Relaxed structures from a DFT study of interstitial H in amorphous In-Al oxide (In:Al = 2:1)

They can include metastable forms and reference structures, such as a clean host or a free molecule. Learned potentials proposed many of the starting structures, and made any amorphous part.

A periodic cell (Al20HIn40O90, charge +1), relaxed in r2SCAN:
151
Lattice="12.4821 0 0 0 12.4821 0 0 0 12.4821" pbc="T T T"
O 4.957 6.805 0.195
In 10.325 11.557 0.302
O 8.171 11.601 0.359
In 0.672 4.167 0.513
O 3.134 8.555 0.477
In 4.652 11.666 0.548
O 7.452 5.649 0.643
O 0.502 9.061 0.563
O 5.664 9.748 0.617
O 5.12 3.954 0.714
O 12.03 2.426 0.939
O 10.32 7.479 0.882
In 1.611 10.77 0.851
O 7.495 2.208 0.968
Al 5.767 2.369 1.031
O 12.433 12.046 0.992
O 2.368 3.053 1.111
Al 11.298 8.958 1.08
O 9.884 0.939 1.291
In 8.237 7.441 1.278
In 8.706 4.142 1.361
O 12.357 5.471 1.836
O 3.271 11.172 1.992
In 7.978 0.395 2.105
In 3.51 7.244 2.083
O 10.709 10.395 2.118
Al 11.048 6.532 2.332
Al 11.089 2.028 2.373
O 5.004 1.909 2.534
In 3.802 3.662 2.541
O 8.006 9.016 2.533
O 6.022 11.857 2.535
O 9.438 5.728 2.593
O 2.73 5.444 2.701
O 11.894 8.105 2.679
O 9.632 2.979 2.815
O 5.424 7.554 2.883
In 6.088 9.638 3.01
O 0.865 10.558 3.212
Al 11.781 11.453 3.219
O 11.597 0.69 3.424
O 5.802 4.54 3.478
O 12.133 3.222 3.592
O 2.463 8.376 3.649
Al 0.742 8.812 3.553
In 0.864 4.938 3.666
Al 5.496 0.61 3.777
In 9.325 9.951 3.847
O 8.649 11.91 3.772
O 7.057 1.721 3.975
Al 5.746 6.239 4.001
In 2.97 10.894 3.982
O 11.464 6.036 4.194
O 3.795 0.313 4.281
In 10.125 4.361 4.317
O 3.029 3.05 4.493
Al 6.73 3.386 4.477
O 4.745 9.877 4.67
O 11.055 10.79 4.765
O 7.185 6.472 4.923
O 9.717 8.113 4.928
O 7.37 9.372 5.061
Al 2.895 1.459 5.22
In 12.041 1.859 5.206
O 8.249 3.951 5.237
O 4.417 6.358 5.163
O 0.134 8.486 5.189
Al 11.242 7.386 5.292
In 8.359 0.612 5.429
O 1.669 5.31 5.51
Al 8.087 7.836 5.499
O 6.136 0.037 5.55
O 1.302 0.781 5.575
In 3.688 8.258 5.64
In 3.679 4.54 5.831
O 2.265 10.323 5.926
O 5.725 3.459 5.981
O 11.072 3.62 6.075
O 10.412 0.969 6.199
In 6.487 10.64 6.421
Al 0.96 9.266 6.512
In 7.236 5.146 6.715
In 10.71 11.384 6.727
O 8.538 11.356 6.809
O 3.606 1.203 6.859
O 11.369 6.741 6.913
In 5.776 1.578 7.142
O 1.855 7.868 7.147
In 0.826 5.951 7.205
O 8.17 7.287 7.163
O 7.975 1.617 7.299
In 2 11.993 7.274
In 9.686 2.873 7.423
O 4.523 8.561 7.548
O 0.056 10.407 7.489
O 3.165 4.15 7.743
O 5.765 5.88 7.966
O 8.603 4.559 8.187
In 9.87 6.748 8.368
O 6.661 9.769 8.358
O 1.246 1.038 8.501
O 6.066 12.327 8.478
In 2.971 2.276 8.637
In 6.461 7.72 8.573
O 10.458 11.968 8.739
In 8.342 12.323 8.758
O 5.275 2.615 8.937
O 2.937 11.04 8.947
O 0.559 5.076 8.977
In 3.064 8.089 8.978
O 11.004 2.708 9.074
O 10.574 8.598 9.18
In 4.673 4.709 9.3
In 4.948 10.63 9.373
In 11.902 0.809 9.494
H 7.594 10.14 9.494
In 12.142 9.827 9.616
O 3.083 6.154 9.678
Al 11.666 4.208 9.785
O 8.162 7.084 9.826
O 10.438 5.454 9.924
O 1.278 8.524 9.992
O 3.563 0.862 10.144
O 8.156 10.521 10.248
O 0.498 11.534 10.23
In 5.764 1.041 10.318
O 7.885 1.204 10.314
Al 1.798 4.983 10.318
In 8.338 4.969 10.328
O 3.022 3.648 10.389
O 4.75 8.7 10.383
Al 2.212 12.096 10.414
O 6.245 4.887 10.756
In 9.288 8.684 10.781
O 0.357 3.756 10.995
O 5.831 11.44 11.171
O 10.978 0.744 11.408
O 1.376 1.025 11.485
O 9.237 3.78 11.843
O 2.937 11.23 11.792
In 9.111 1.73 11.863
In 3.057 2.186 11.871
O 1.615 5.776 11.92
In 1.528 7.76 11.868
O 10.756 9.737 11.896
Al 7.161 10.426 11.973
O 7.767 8.73 12.139
Al 4.756 8.465 12.166
O 4.989 1.28 12.365
Al 5.852 5.354 12.417
Al 12.437 1.023 12.476

A periodic cell (Al20HIn40O90, charge +1), relaxed in HSE06:
151
Lattice="12.4821 0 0 0 12.4821 0 0 0 12.4821" pbc="T T T"
O 4.967 6.8 0.191
In 10.324 11.566 0.321
O 8.17 11.584 0.383
In 0.677 4.181 0.491
O 3.133 8.527 0.493
O 0.493 9.08 0.539
In 4.614 11.657 0.526
O 5.643 9.749 0.626
O 5.139 3.951 0.729
O 7.445 5.66 0.698
In 1.574 10.81 0.785
O 12.028 2.441 0.927
O 10.316 7.478 0.9
O 7.491 2.193 0.986
Al 5.765 2.36 1.047
O 12.411 12.062 0.964
O 2.376 3.079 1.087
Al 11.293 8.963 1.087
O 9.873 0.938 1.287
In 8.244 7.456 1.269
In 8.71 4.15 1.357
O 12.37 5.466 1.833
O 3.204 11.233 1.951
In 7.963 0.379 2.104
In 3.5 7.232 2.099
O 10.707 10.396 2.141
Al 11.059 6.525 2.328
Al 11.098 2.029 2.364
In 3.801 3.66 2.536
O 6.01 11.847 2.549
O 5.002 1.911 2.551
O 9.463 5.709 2.592
O 7.978 8.99 2.563
O 2.726 5.434 2.711
O 11.907 8.099 2.664
O 9.645 2.984 2.793
O 5.399 7.536 2.9
In 6.067 9.625 3.006
O 0.85 10.564 3.227
Al 11.764 11.443 3.248
O 11.607 0.686 3.414
O 5.779 4.533 3.501
Al 0.737 8.818 3.544
O 12.145 3.218 3.583
O 2.44 8.357 3.646
In 0.858 4.94 3.667
Al 5.49 0.599 3.787
In 9.305 9.956 3.842
O 8.636 11.911 3.774
In 2.954 10.899 3.939
O 7.044 1.709 4
Al 5.724 6.227 4.02
O 11.465 6.038 4.194
O 3.786 0.305 4.297
In 10.113 4.362 4.295
O 3.057 3.049 4.496
Al 6.712 3.376 4.485
O 4.69 9.855 4.596
O 11.024 10.793 4.779
O 9.697 8.117 4.905
O 7.15 6.478 4.956
O 7.344 9.374 5.096
Al 2.906 1.471 5.23
In 12.032 1.868 5.185
O 8.234 3.966 5.205
O 4.388 6.345 5.173
O 0.12 8.497 5.178
Al 11.226 7.4 5.27
In 8.358 0.612 5.428
O 1.639 5.255 5.532
Al 8.075 7.836 5.497
O 6.138 0.022 5.579
O 1.303 0.85 5.635
In 3.696 8.26 5.617
In 3.663 4.532 5.838
O 2.248 10.358 5.905
O 5.737 3.446 6.002
O 11.039 3.609 6.04
O 10.409 0.968 6.164
Al 0.96 9.286 6.486
In 6.545 10.662 6.471
In 7.24 5.12 6.71
In 10.712 11.405 6.729
O 8.552 11.369 6.832
O 3.623 1.196 6.867
O 11.354 6.77 6.899
O 1.847 7.886 7.128
In 5.797 1.577 7.16
In 0.8 5.996 7.181
O 8.198 7.292 7.16
O 7.994 1.611 7.297
In 2.075 12.009 7.252
In 9.702 2.866 7.42
O 4.525 8.508 7.522
O 0.032 10.387 7.478
O 3.228 4.11 7.75
O 5.816 5.865 7.999
O 8.58 4.51 8.18
In 9.888 6.789 8.378
O 6.627 9.759 8.379
In 6.495 7.712 8.54
O 6.086 12.326 8.501
O 1.341 0.929 8.628
In 3.011 2.265 8.656
O 10.453 12.027 8.713
In 8.353 12.35 8.773
O 0.589 5.085 8.941
O 2.96 11.056 8.926
O 5.303 2.601 8.957
O 11.074 2.698 9.018
In 3.094 8.05 8.96
O 10.61 8.597 9.23
In 4.7 4.696 9.31
In 4.939 10.633 9.412
In 11.915 0.793 9.506
H 7.574 10.154 9.513
In 12.216 9.793 9.569
Al 11.699 4.209 9.737
O 3.115 6.13 9.663
O 8.194 7.096 9.819
O 10.443 5.423 9.861
O 1.324 8.5 9.982
O 3.592 0.871 10.167
O 8.148 10.531 10.248
In 5.776 1.037 10.339
O 7.887 1.192 10.344
Al 1.815 4.986 10.3
In 8.343 4.965 10.29
O 0.474 11.504 10.263
O 3.031 3.642 10.392
O 4.714 8.714 10.396
Al 2.186 12.138 10.355
O 6.269 4.893 10.77
In 9.284 8.722 10.786
O 0.363 3.783 10.974
O 5.829 11.439 11.189
O 10.961 0.766 11.4
O 1.36 1.043 11.474
O 9.196 3.788 11.836
O 2.912 11.254 11.751
In 9.107 1.744 11.88
In 3.054 2.18 11.87
O 1.602 5.795 11.89
In 1.534 7.772 11.872
O 10.706 9.74 11.952
Al 7.151 10.425 11.995
O 7.757 8.733 12.136
Al 4.748 8.453 12.172
O 4.982 1.275 12.382
Al 5.869 5.354 12.431
Al 12.419 1.041 12.46

A periodic cell (Al20HIn40O90, charge -1), relaxed in r2SCAN:
151
Lattice="12.4821 0 0 0 12.4821 0 0 0 12.4821" pbc="T T T"
O 4.961 6.811 0.166
In 10.248 11.548 0.256
O 3.153 8.566 0.421
In 0.673 4.19 0.484
O 8.121 11.59 0.487
In 4.676 11.692 0.509
O 0.536 9.08 0.551
O 5.663 9.761 0.616
O 5.11 3.977 0.693
O 7.448 5.643 0.669
In 1.615 10.821 0.769
O 7.493 2.248 0.95
O 12.038 2.441 0.92
O 10.355 7.476 0.882
Al 5.766 2.4 1.024
Al 11.322 8.969 1.047
O 12.418 12.063 1.034
O 2.374 3.105 1.095
O 9.879 0.963 1.251
In 8.723 4.141 1.335
In 8.276 7.427 1.298
O 12.346 5.444 1.839
O 3.27 11.206 1.934
In 3.483 7.278 2.047
In 7.981 0.463 2.137
O 10.702 10.394 2.056
Al 11.072 6.547 2.339
Al 11.101 2.057 2.358
O 4.977 1.943 2.513
In 3.799 3.708 2.531
O 8.014 9.028 2.517
O 5.997 11.898 2.526
O 9.461 5.729 2.567
O 2.706 5.48 2.683
O 11.936 8.114 2.656
O 9.638 2.987 2.798
O 5.389 7.592 2.856
In 6.106 9.675 2.938
Al 11.8 11.477 3.101
O 0.891 10.587 3.166
O 11.58 0.705 3.389
O 5.755 4.587 3.449
Al 0.747 8.857 3.543
O 12.127 3.2 3.619
O 2.472 8.419 3.619
In 0.86 4.911 3.67
Al 5.473 0.648 3.766
In 9.356 9.973 3.807
O 8.631 11.941 3.786
O 7.039 1.773 3.933
In 2.987 10.912 3.923
Al 5.698 6.284 3.984
O 3.752 0.349 4.245
O 11.494 6.041 4.193
In 10.128 4.374 4.309
Al 6.707 3.434 4.448
O 3.001 3.073 4.471
O 4.796 9.914 4.63
O 11.084 10.823 4.638
O 9.702 8.009 4.732
O 7.099 6.562 4.934
O 7.451 9.426 5.045
O 8.205 4.096 5.124
O 4.355 6.389 5.128
Al 2.871 1.484 5.216
In 11.958 1.762 5.22
O 0.141 8.515 5.185
Al 11.234 7.419 5.279
O 6.077 0.091 5.506
In 8.372 0.624 5.454
O 1.656 5.288 5.516
Al 8.117 7.863 5.453
O 1.292 0.806 5.619
In 3.698 8.309 5.608
In 3.674 4.554 5.819
O 5.691 3.53 5.944
O 2.331 10.297 5.862
O 10.979 3.523 6.052
O 10.45 0.807 6.32
In 6.43 10.672 6.329
Al 0.999 9.294 6.495
In 7.24 5.182 6.694
In 10.587 11.1 6.722
O 3.609 1.261 6.842
O 11.375 6.708 6.875
H 10.329 9.35 6.919
O 8.391 11.478 6.85
In 5.785 1.616 7.123
O 7.892 1.836 7.072
O 8.227 7.293 7.116
O 1.872 7.882 7.125
In 0.847 5.995 7.202
In 1.981 11.975 7.273
In 9.654 2.822 7.476
O 4.54 8.572 7.508
O 0.272 10.508 7.518
O 3.177 4.181 7.743
O 5.806 5.951 7.979
O 8.579 4.546 8.17
O 6.664 9.865 8.27
In 9.908 6.786 8.359
In 6.527 7.818 8.53
O 6.047 12.399 8.496
O 1.311 0.972 8.636
In 2.996 2.3 8.636
O 10.486 11.718 8.818
O 5.295 2.675 8.923
O 0.577 5.055 8.944
O 2.995 11.08 8.931
In 8.258 11.873 8.928
In 3.096 8.147 8.955
O 11.038 2.653 9.058
In 4.689 4.765 9.28
In 11.845 0.7 9.434
O 10.725 8.426 9.377
In 5.008 10.671 9.374
In 12.111 9.894 9.566
Al 11.69 4.172 9.746
O 3.077 6.199 9.657
O 8.183 7.098 9.786
O 10.444 5.393 9.857
O 1.31 8.597 9.94
O 3.596 0.919 10.152
O 7.946 1.137 10.242
In 5.812 1.092 10.297
Al 1.806 5.011 10.296
In 8.341 4.985 10.278
O 0.514 11.533 10.314
O 3.042 3.694 10.389
O 4.794 8.722 10.359
Al 2.223 12.156 10.371
O 8.26 10.522 10.482
O 6.261 4.897 10.751
In 9.264 8.714 10.789
O 0.377 3.759 10.972
O 5.869 11.473 11.178
O 10.99 0.74 11.391
O 1.424 1.02 11.563
O 2.973 11.252 11.736
In 9.114 1.732 11.811
O 9.228 3.785 11.807
In 1.536 7.812 11.798
In 3.08 2.221 11.867
O 1.575 5.821 11.883
O 10.772 9.742 11.909
Al 7.208 10.42 11.975
Al 4.791 8.474 12.14
O 7.738 8.667 12.175
O 5.016 1.316 12.345
Al 5.868 5.368 12.408
Al 12.432 1.017 12.471

A periodic cell (Al20HIn40O90, charge -1), relaxed in HSE06:
151
Lattice="12.4821 0 0 0 12.4821 0 0 0 12.4821" pbc="T T T"
O 4.981 6.814 0.166
In 10.271 11.564 0.292
O 3.147 8.53 0.447
In 0.675 4.198 0.469
O 0.519 9.105 0.518
O 8.135 11.59 0.478
In 4.647 11.687 0.509
O 5.642 9.761 0.629
O 5.134 3.983 0.709
O 7.455 5.663 0.709
In 1.585 10.847 0.757
O 12.042 2.45 0.915
O 10.354 7.477 0.912
O 7.493 2.24 0.963
Al 5.767 2.398 1.035
O 12.404 12.074 0.986
O 2.383 3.127 1.074
Al 11.316 8.975 1.061
O 9.874 0.967 1.247
In 8.735 4.153 1.331
In 8.284 7.459 1.263
O 12.364 5.439 1.841
O 3.236 11.207 1.927
In 7.97 0.451 2.125
In 3.482 7.259 2.068
O 10.708 10.394 2.091
Al 11.086 6.538 2.344
Al 11.113 2.05 2.353
O 4.977 1.945 2.522
In 3.799 3.7 2.53
O 7.987 9.008 2.532
O 5.988 11.894 2.524
O 9.493 5.703 2.572
O 11.966 8.105 2.643
O 2.706 5.466 2.693
O 9.655 2.989 2.778
O 5.371 7.574 2.876
In 6.079 9.66 2.908
O 0.876 10.592 3.19
Al 11.775 11.455 3.166
O 11.592 0.693 3.382
O 5.745 4.575 3.468
Al 0.754 8.858 3.545
O 12.143 3.187 3.615
O 2.469 8.411 3.627
In 0.856 4.904 3.672
Al 5.475 0.642 3.771
In 9.322 9.972 3.813
O 8.614 11.941 3.777
O 7.033 1.762 3.947
In 2.992 10.91 3.916
Al 5.69 6.267 4.002
O 11.502 6.04 4.198
O 3.752 0.34 4.251
In 10.122 4.368 4.29
O 3.03 3.06 4.478
Al 6.699 3.423 4.457
O 4.789 9.895 4.599
O 9.7 8.01 4.723
O 11.038 10.816 4.672
O 7.079 6.557 4.965
O 8.2 4.095 5.111
O 4.337 6.367 5.131
O 7.463 9.416 5.064
Al 2.883 1.48 5.228
In 11.96 1.762 5.207
O 0.137 8.525 5.179
Al 11.233 7.427 5.266
In 8.37 0.62 5.448
O 6.074 0.082 5.519
O 1.64 5.239 5.529
Al 8.121 7.849 5.451
O 1.296 0.833 5.646
In 3.706 8.298 5.59
In 3.671 4.537 5.824
O 2.337 10.306 5.856
O 5.704 3.516 5.962
O 10.959 3.512 6.021
O 10.436 0.811 6.27
In 6.456 10.678 6.322
Al 1.01 9.298 6.482
In 7.249 5.153 6.696
In 10.562 11.113 6.743
O 3.621 1.248 6.852
O 11.371 6.73 6.868
O 8.382 11.486 6.864
H 10.334 9.362 6.958
In 5.8 1.61 7.141
O 7.906 1.809 7.08
O 8.256 7.28 7.111
O 1.85 7.879 7.126
In 0.827 6.008 7.176
In 1.998 11.977 7.272
In 9.662 2.815 7.46
O 4.521 8.473 7.487
O 0.289 10.506 7.513
O 3.224 4.151 7.747
O 5.855 5.924 8.01
O 8.547 4.485 8.173
O 6.581 9.84 8.232
In 9.936 6.848 8.367
In 6.55 7.803 8.483
O 6.061 12.403 8.529
In 3.015 2.289 8.641
O 1.338 0.945 8.665
O 10.458 11.814 8.785
O 5.306 2.661 8.941
O 0.597 5.065 8.918
In 3.119 8.092 8.948
O 3.011 11.105 8.925
In 8.265 11.953 8.931
O 11.073 2.662 9.015
In 4.709 4.746 9.29
In 11.856 0.713 9.442
O 10.755 8.465 9.404
In 5.005 10.675 9.396
In 12.208 9.86 9.53
Al 11.703 4.186 9.708
O 3.107 6.165 9.659
O 10.445 5.394 9.798
O 8.212 7.128 9.768
O 1.359 8.572 9.949
O 3.602 0.927 10.166
In 8.346 4.993 10.241
In 5.805 1.092 10.319
O 7.929 1.151 10.282
Al 1.813 5.007 10.285
O 0.501 11.526 10.305
Al 2.21 12.179 10.35
O 3.037 3.68 10.387
O 4.75 8.745 10.375
O 8.206 10.542 10.431
O 6.283 4.91 10.763
In 9.254 8.784 10.761
O 0.363 3.79 10.96
O 5.846 11.477 11.2
O 10.976 0.767 11.38
O 1.402 1.046 11.533
O 2.941 11.283 11.742
In 9.113 1.751 11.825
O 9.198 3.8 11.8
In 1.538 7.814 11.818
In 3.071 2.217 11.864
O 1.564 5.831 11.863
O 10.712 9.748 11.961
Al 7.205 10.443 11.961
Al 4.777 8.47 12.148
O 7.74 8.698 12.156
Al 12.419 1.037 12.449
O 5.002 1.319 12.361
Al 5.89 5.374 12.421

A periodic cell (Al20HIn40O90, charge +1), relaxed in r2SCAN:
151
Lattice="12.4821 0 0 0 12.4821 0 0 0 12.4821" pbc="T T T"
Al 12.458 1.012 0.046
O 4.944 6.789 0.125
In 10.287 11.542 0.288
O 3.15 8.549 0.397
In 0.672 4.182 0.488
O 8.168 11.549 0.531
In 4.656 11.705 0.515
O 0.539 9.023 0.575
O 5.633 9.729 0.609
O 5.123 3.965 0.748
O 7.43 5.65 0.71
In 1.612 10.782 0.718
O 10.328 7.457 0.885
O 7.501 2.223 1.026
O 12.034 2.437 0.956
Al 5.775 2.383 1.082
O 2.366 3.078 1.11
Al 11.316 8.938 1.063
O 12.427 12.032 1.062
O 9.891 0.945 1.306
In 8.261 7.435 1.316
In 8.686 4.143 1.404
O 12.361 5.462 1.838
O 3.235 11.22 1.916
In 3.508 7.174 1.957
O 10.699 10.374 2.102
In 7.987 0.422 2.162
Al 11.05 6.516 2.339
Al 11.088 2.048 2.391
O 5.994 11.854 2.533
O 4.999 1.898 2.571
In 3.795 3.645 2.557
O 9.441 5.728 2.625
O 2.731 5.426 2.692
O 11.868 8.098 2.679
O 7.944 8.886 2.734
O 5.389 7.493 2.834
In 6.016 9.621 2.786
O 9.618 2.974 2.854
Al 11.816 11.474 3.13
O 0.878 10.54 3.173
O 11.62 0.704 3.424
O 5.854 4.503 3.495
Al 0.73 8.805 3.507
O 12.118 3.236 3.621
O 2.431 8.302 3.56
In 0.867 4.934 3.668
Al 5.468 0.566 3.808
In 9.374 9.935 3.833
O 8.646 11.87 3.792
In 2.923 10.908 3.894
Al 5.782 6.214 3.978
O 7.005 1.654 4.088
O 11.476 6.027 4.209
O 3.757 0.295 4.305
In 10.107 4.365 4.36
O 2.999 3.031 4.497
Al 6.729 3.352 4.537
O 4.701 9.787 4.478
O 11.109 10.807 4.72
O 7.164 6.538 4.966
O 9.751 8.125 4.957
O 4.443 6.276 5.133
Al 2.873 1.456 5.248
In 11.999 1.863 5.219
O 0.166 8.496 5.168
O 8.225 3.975 5.275
Al 11.278 7.387 5.298
In 3.553 8.105 5.437
O 7.491 9.468 5.415
In 8.277 0.436 5.496
O 1.717 5.357 5.49
Al 8.125 7.853 5.558
O 6.066 12.341 5.609
O 1.276 0.832 5.682
In 3.696 4.489 5.832
O 2.269 10.372 5.848
O 5.715 3.442 6.03
O 11.012 3.589 6.116
O 10.393 0.929 6.202
In 5.8 10.321 6.304
Al 1.007 9.29 6.47
H 8.298 10.377 6.454
In 10.874 11.416 6.703
In 7.229 5.179 6.763
O 3.624 1.208 6.874
O 11.45 6.763 6.923
O 8.734 11.186 6.853
O 1.905 7.881 7.087
In 5.81 1.528 7.182
In 0.902 5.963 7.214
O 8.286 7.209 7.197
O 4.473 8.766 7.209
O 7.968 1.456 7.298
In 2.071 11.982 7.281
In 9.63 2.769 7.453
O 0.155 10.427 7.495
O 3.168 4.176 7.755
O 5.796 6.055 8.016
O 8.48 4.388 8.238
O 6.603 9.85 8.261
In 9.986 6.766 8.407
O 6.089 12.4 8.612
O 1.388 0.898 8.716
In 3.044 2.298 8.667
In 6.664 7.83 8.652
O 10.503 11.882 8.745
O 5.305 2.679 8.931
In 3.156 8.205 8.864
O 3.022 11.023 8.929
In 8.285 11.99 8.917
O 11.065 2.638 9.037
O 0.596 5.057 8.959
O 10.612 8.603 9.204
In 4.707 4.793 9.289
In 11.904 0.746 9.524
In 5.046 10.723 9.47
O 3.087 6.246 9.61
In 12.156 9.852 9.609
Al 11.721 4.142 9.737
O 10.461 5.354 9.85
O 8.259 7.073 9.874
O 1.329 8.559 9.891
O 3.632 0.905 10.178
O 7.967 1.173 10.334
In 8.361 4.927 10.313
Al 1.838 5.024 10.291
O 4.817 8.708 10.309
O 0.519 11.504 10.338
In 5.848 1.155 10.364
O 3.077 3.713 10.4
O 8.259 10.56 10.44
Al 2.228 12.164 10.359
O 6.272 4.877 10.77
In 9.28 8.759 10.788
O 0.399 3.733 10.975
O 5.898 11.499 11.253
O 11.011 0.731 11.445
O 1.427 1 11.579
O 2.989 11.221 11.704
In 1.546 7.796 11.764
In 9.156 1.753 11.883
In 3.08 2.226 11.876
O 9.242 3.802 11.884
O 1.611 5.807 11.887
O 10.804 9.728 11.912
Al 7.247 10.458 11.965
Al 4.773 8.456 12.102
O 7.78 8.726 12.215
O 5.012 1.328 12.386
Al 5.87 5.343 12.425

A periodic cell (Al20HIn40O90, charge +1), relaxed in HSE06:
151
Lattice="12.4821 0 0 0 12.4821 0 0 0 12.4821" pbc="T T T"
Al 12.448 1.032 0.018
O 4.963 6.788 0.142
In 10.316 11.558 0.326
O 3.146 8.512 0.415
In 0.675 4.192 0.462
O 8.185 11.553 0.512
In 4.635 11.693 0.512
O 0.533 9.047 0.555
O 5.609 9.723 0.623
O 7.439 5.664 0.746
In 1.588 10.81 0.722
O 5.153 3.964 0.753
O 12.045 2.445 0.949
O 10.326 7.466 0.912
O 7.502 2.207 1.039
O 12.421 12.046 1.008
Al 5.778 2.374 1.083
O 2.381 3.111 1.081
Al 11.318 8.946 1.084
O 9.889 0.946 1.303
In 8.267 7.458 1.303
In 8.702 4.149 1.393
O 12.372 5.449 1.831
O 3.217 11.209 1.917
In 3.513 7.158 1.969
In 7.982 0.403 2.147
O 10.704 10.373 2.145
Al 11.063 6.506 2.338
Al 11.105 2.041 2.385
In 3.801 3.646 2.548
O 5.992 11.855 2.53
O 4.998 1.902 2.571
O 9.467 5.707 2.623
O 2.732 5.419 2.701
O 11.9 8.083 2.668
O 7.915 8.891 2.727
O 9.641 2.979 2.829
In 5.989 9.613 2.771
O 5.361 7.488 2.872
O 0.861 10.55 3.197
Al 11.781 11.447 3.213
O 11.621 0.688 3.423
O 5.818 4.505 3.528
Al 0.736 8.811 3.508
O 12.138 3.216 3.617
O 2.429 8.304 3.568
In 0.863 4.921 3.662
Al 5.468 0.567 3.805
In 9.331 9.932 3.846
O 8.632 11.873 3.789
In 2.918 10.923 3.895
Al 5.756 6.21 4.014
O 6.986 1.651 4.112
O 11.485 6.018 4.207
O 3.759 0.297 4.307
In 10.098 4.358 4.339
O 3.034 3.028 4.494
O 4.695 9.794 4.467
Al 6.711 3.35 4.551
O 11.061 10.792 4.764
O 9.738 8.103 4.92
O 7.13 6.541 5.01
In 11.996 1.859 5.211
O 8.212 3.995 5.247
O 4.414 6.275 5.162
O 0.158 8.504 5.159
Al 2.885 1.463 5.251
Al 11.273 7.392 5.273
In 3.544 8.112 5.418
O 7.511 9.455 5.442
In 8.257 0.422 5.497
O 1.69 5.294 5.502
Al 8.132 7.834 5.569
O 6.064 12.32 5.626
O 1.283 0.867 5.692
In 3.689 4.478 5.836
O 2.239 10.413 5.843
O 5.726 3.439 6.057
O 10.98 3.57 6.083
O 10.385 0.924 6.174
In 5.799 10.299 6.293
Al 1.001 9.306 6.456
H 8.296 10.378 6.491
In 10.85 11.432 6.728
In 7.234 5.153 6.769
O 3.635 1.206 6.876
O 11.444 6.789 6.907
O 8.72 11.19 6.878
O 1.884 7.888 7.074
In 5.82 1.52 7.2
In 0.877 5.987 7.183
O 8.332 7.191 7.204
O 4.41 8.804 7.175
O 7.972 1.447 7.292
In 2.101 12.007 7.28
In 9.638 2.753 7.444
O 0.126 10.414 7.486
O 3.226 4.149 7.76
O 5.84 6.054 8.044
O 8.444 4.322 8.241
O 6.556 9.794 8.249
In 10.028 6.811 8.423
O 6.099 12.382 8.628
O 1.397 0.904 8.708
In 3.059 2.295 8.672
In 6.736 7.805 8.657
O 10.482 11.953 8.733
In 3.182 8.162 8.843
O 0.616 5.064 8.923
O 3.037 11.066 8.93
In 8.293 12.03 8.933
O 11.098 2.639 8.995
O 5.318 2.657 8.95
In 4.73 4.779 9.292
O 10.664 8.612 9.261
In 11.915 0.755 9.525
In 5.047 10.702 9.469
O 3.117 6.224 9.588
In 12.241 9.831 9.572
Al 11.743 4.144 9.693
O 10.464 5.334 9.791
O 8.312 7.085 9.883
O 1.383 8.55 9.895
O 3.631 0.919 10.19
In 8.372 4.916 10.28
Al 1.849 5.028 10.268
O 4.777 8.715 10.325
O 0.516 11.508 10.311
Al 2.226 12.178 10.348
In 5.838 1.133 10.374
O 7.948 1.163 10.365
O 3.081 3.712 10.397
O 8.232 10.554 10.406
O 6.294 4.904 10.773
In 9.294 8.802 10.799
O 0.397 3.758 10.953
O 5.88 11.482 11.261
O 10.998 0.755 11.431
O 1.411 1.03 11.546
O 2.959 11.249 11.72
In 1.548 7.806 11.775
In 9.148 1.751 11.892
In 3.076 2.228 11.867
O 9.209 3.797 11.872
O 1.592 5.824 11.851
O 10.766 9.739 11.97
Al 7.253 10.47 11.95
Al 4.762 8.447 12.109
O 7.776 8.74 12.205
O 5.003 1.32 12.392
Al 5.895 5.348 12.435
